crystal & space group & method & offset of the lowest direct gap above the band gap computed with DD-r²SCANH [eV] \\
\hline
LiScS$_2$ & R$\bar{3}$m & DD-r²SCANH & 1.10 \\